Compound & System & Theory & Ir-N(ring) coordination bond length [Å] & Ir–O distance to the hydroxido ligand [Å] & Minimum Ir–O(H2O) bond distance [Å] & Length of the longest iridium–water bond [Å] \\
\hline
aqueous [Ir(CH3N5)(OH)(H2O)4]²⁺ & octahedral, singlet, ligand bound by 1 ring N, protonated at ring N; ligand, in any protonation state: 5-aminotetrazolate & B3LYP-D4/C-PCM with no outer waters & 2.015 & 2.013 & 2.067 & 2.127 \\